r2SCAN+rVV10 predicts that the reaction Hf(NMe2)4 → C8H23HfN4* + H* (by C-H scission; Hf(NMe2)4 = tetrakis(dimethylamido)hafnium) at a full inhibitor layer of butanethiol (bound by BuSH → C4H9S* + ½ H2; 6.1 per nm²), less one molecule per cell, on clean Cu(111) surface (cell footprint 1.48 nm²) has a QTAIM charge of the reacting Cu atom at the transition state of 0.21 e, a QTAIM charge of the reacting C atom at the transition state of 0.52 e and a QTAIM charge of the reacting H atom at the transition state of -0.26 e. DD-PBE0 on HSE06 geometries predicts that interstitial Ga in InGaZnO4 (space group P2/m) (Ga and Zn ordered in rows, charge +2, spin 1/2, about Cs symmetry, nucleus: Zn with 5 O at 1.93 to 2.14 Å, 4.81 Å from the atom with the most spin, mean of 2 alike) (remark: this charge is never the stable one) has a Voronoi spin population of the atom of 0.005 electrons. ωB97X-D3(BJ) predicts that gaseous BCl2(Me-amd) (name: dichloro(N,N'-dimethylacetamidinato)borane) has a central atom–ligand distance d(B–Cl) of 1.820 Å, a central atom–ligand distance d(B–N) of 1.576 Å, a θ(Cl–B–Cl) of 114 degrees, a smallest Cl–B–N valence angle of 113 degrees, a maximum Cl-B-N angle of 115 degrees and a θ(N–B–N) of 82 degrees. r2SCAN+rVV10 gives Hf(NEt2)4 adsorbed on Mo(110), with half a layer of O in threefold hollows (2×1) (undissociated, 0.55 molecules/nm²) (remark: at best metastable, as a reacted form is lower in r2SCAN+rVV10) a min. d(C–Mo), adsorbate C to surface Mo of 2.54 Å, a min. d(Hf–O), adsorbate Hf to surface O of 2.37 Å, a min. d(N–Mo), adsorbate N to surface Mo of 2.25 Å, a min. d(H–Mo), adsorbate H to surface Mo of 1.98 Å, a largest Hf-N bond length change upon adsorption of 0.253 Å and a largest C-H bond length change upon adsorption of 0.076 Å. r2SCAN+rVV10 gives In-doped tetragonal (P42/nmc) HfO2 with In on 6.25% of cation sites and compensating vacancies on 1.56% of O sites (fully relaxed, single Hf30In2O63 SQS) (remark: not checked against measurements; the tetragonal cell is distorted, and is tetragonal only on average) a calculated bandgap (counting any defect levels) of 4.07 eV. HISS predicts that nitrogen on the oxygen site with added fluorine near the interface of a-Al2O3 on a-InGaZnO4 (z = 6.5 Å into amorphous InGaZnO4, with z = 0 at interface 1) (remark: one site in one model; a metastable level in HSE06; the glass itself may hold the carrier; includes a wider rearrangement of the stack; an unsure charge correction; its depth differs with its charge; the same calculation in HSE06 missed its lab check) has a +4/+3 trap level above the valence band edge of amorphous InGaZnO4 of 2.93 eV. r2SCAN-D4//ωB97X-D3(BJ) predicts that the gas-phase bond fission of SiH2(NH2) yielding SiH(NH2) + H (remark: not checked against measurements) has a BDE(0 K) of 2.40 eV. DFT-r2SCAN predicts that an In atom (bonded to 6 O; 3.51 Å from the defect) at interstitial H (charge +1; as a hydroxyl; nearest metals In at 2.5 Å, In at 2.7 Å, Zn at 2.8 Å, In at 2.9 Å and In at 3.0 Å) in amorphous In-Ga-Zn-O (In:Ga:Zn = 5:1:3) (remark: such values missed their lab check, which had only other elements; a learned potential made the glass) has a C_Q (e²qQ/h) of ¹¹⁵In of -177 MHz and an asymmetry parameter η of the electric field gradient tensor of 0.14. CCSD(T)//ωB97X-D3(BJ) gives the gas-phase ion-pair formation e⁻ + NiO → Ni⁺ + O⁻ + e⁻ (remark: not checked against measurements; some of this molecule's thresholds have a large triples correction) a thermochemical threshold E_th(0 K) of 10.27 eV. LAK on r2SCAN geometries gives an O atom (bonded to 1 In, 1 Ga and 1 Zn; 1.83 Å from the defect) at interstitial H (charge -1; as a hydroxyl; nearest metals Ga at 2.5 Å, Zn at 2.5 Å, Ga at 2.6 Å, In at 3.0 Å and Zn at 3.4 Å) in amorphous In-Ga-Zn-O (In:Ga:Zn = 1:3:2) (remark: such values missed their lab check; a learned potential made the glass; metals trap two of the electrons, and in HSE06 such forms are almost never as stable as charge +1) a ¹⁷O QCC (C_Q) of 3.56 MHz. transition-state theory on optB88-vdW//r2SCAN+rVV10 gives H2O adsorbed on a full inhibitor layer of acetic acid (bound by AcOH + OH* → C2H3O2* + H2O; 5.6 per nm²) on Cu2O(100) surface bearing 5.6 bridging OH groups per nm², representing the native oxide of copper (A = 1.43 nm², P = 10 Pa) (remark: r2SCAN+rVV10 missed its lab check on layers' densities and losses; the reference surface relaxed to a lower form) a log10 θ_mol,eq (fractional, non-reactive) at 250 °C of -9.2. rev-vdW-DF2 gives the band of the symmetric C-H stretch of CH3 bonded to Si (2 modes per cell) at the reacting site after the step O-H* + SiMe2(NMe2)2 → O-SiMe2(NMe2)* + HNMe2 on hydroxylated alpha-Al2O3 (0001) carrying 15.3 × 10¹⁴ bridging OH/cm² (cell covering 1.4 square nanometres) (remark: not checked against measurements; the product may have lower forms) an integrated IR absorption intensity per cell, polarised along the surface normal of 4.6 km/mol. r2SCAN+rVV10 predicts that the reaction MoOF4 → MoF4* + O* at a full inhibitor layer of (dimethylamino)trimethylsilane (bound by SiMe3(NMe2) → SiC5H14N* + ½ H2; 2.0 per nm²), less one molecule per cell, on clean W(110) surface (cell footprint 1.48 nm²) (remark: not checked against measurements; from a constrained structure, not a true saddle; its electronic state is in doubt) has a TS energy relative to separated reactants of -4.90 eV and a change in transition-state energy on inhibition, inhibited minus uninhibited, most favourable site on each surface of -0.63 eV. r2SCAN-D4//ωB97X-D3(BJ) predicts that gaseous AlI (name: aluminium monoiodide) (remark: this method's mean absolute error is over its lab check's limit) has a vertical IP of 8.53 eV. HISS gives an As dangling bond (backed by one As, one Ga and one In) with added OH near the interface of Al2O3 on As-terminated In0.5Ga0.5As(001) (0.9 Å into the In0.5Ga0.5As from interface 1, the upper As-terminated (001) face of In0.5Ga0.5As against Al2O3) (remark: one site in one model; one charge is only metastable; a lower structure may be missing; the passivant also bonds to other atoms; the passivant doesn't stay bonded at the defect; the defect moves or rebonds away from this site; a nearby site is lower; a lower state of another sort isn't counted; the same calculation in HSE06 missed its lab check) a (0/-1) charge transition level above the VBM of In0.5Ga0.5As of -0.19 eV. optB88-vdW//rev-vdW-DF2 gives Ta3O8 (space group Pmma) (remark: open d shells are described poorly without a U; only collinear orders in a small cell were searched) a M_tot per f.u. of 0.83 μ_B and a maximum local magnetic moment of 0.18 μ_B. r2SCAN + Boltzmann transport with a constant relaxation time predicts that ScRh3C (space group Pm-3m) (r2SCAN structure) (remark: this method missed its lab check on Hall coefficients for a constant mean free path; its Fermi surface is small, so slight doping could change this greatly) has an ordinary low-field Hall coefficient R_H at 295 K (negative for electrons) of 162 ×10⁻¹⁰ m³/C. r2SCAN+rVV10 gives atomic F adsorbed on 4H-SiC(0001), with one OH on each top Si atom (coverage of 1.02 × 10¹⁴ cm⁻²) (remark: a self-trapped state could be lower; the gap nearly closes, so it's sensitive to the cell and method; an idealized termination) a shortest O-H···F hydrogen bond length, from surface H to acceptor F of 1.40 Å. RPBE + defect scattering theory gives interstitial N in CaSi (space group Cmcm) (remark: not checked against measurements) an orientationally averaged specific residual resistivity (dilute limit) of 37.5 μΩ cm per at.%. PBE0-D3(BJ) on r2SCAN+rVV10 geometries predicts that one Ar atom in densified amorphous SiO2 (at one cell's lowest site, centred 2.77 Å from the nearest atom of the undisturbed glass, closest contact Ar to O 2.89 Å) (remark: not checked against measurements; the glass is a bond-switching model) has a solution energy (relative to the free gas, negative if bound) of 0.14 eV. PBEsol ΔSCF on r2SCAN+rVV10 geometries predicts that a C atom (bonded to O and Co; one of 2 alike) of intact adsorbed dicobalt hexacarbonyl tert-butylacetylene on bare Rh(111) (coverage 1.01 per nm²) (remark: not checked against measurements; at best metastable, as a reacted form is lower) has a core-level C 1s binding-energy shift (relative to C bonded to O and Co in gaseous CCTBA, after adding the adsorbate-free surface's work function) of -1.81 eV. ωB97M-V//r2SCAN+rVV10 gives HCl adsorbed on OH-terminated amorphous HfO2 (6.7 OH nm⁻²) (undissociated, 0.84 molecules/nm²) (remark: not checked against measurements; one small patch, and a learned potential made the glass; at best metastable, as a reacted form is lower in r2SCAN+rVV10) an E_ad (negative values indicate attraction to the surface) of -0.43 eV. RPBE gives sulfur at the coincidence-lattice interface between the (001) faces of Cu and TiN (area per solute 0.83 nm², supercell with 13:9 surface cells, rotation angle 33.7°, in-plane strains in TiN of 1.5% and 1.5%) (remark: not checked against measurements; an idealized interface, with no sites tried inside the TiN) a ΔE_seg for the most stable segregation site, bulk Cu substitutional reference (negative = attractive) of -1.29 eV. LAK on r2SCAN geometries predicts that an In atom (bonded to 5 O; 3.43 Å from the defect) at an O vacancy (charge +2; the missing O was bonded to 4 Zn; nearest metals Zn at 1.9 Å, Zn at 2.0 Å, Zn at 2.1 Å, Zn at 2.5 Å and Zn at 2.9 Å) in amorphous indium-zinc oxide (1:5 In:Zn) (remark: such values missed their lab check, which had only other elements; a learned potential made the glass) has a C_Q (e²qQ/h) of ¹¹⁵In of 190 MHz.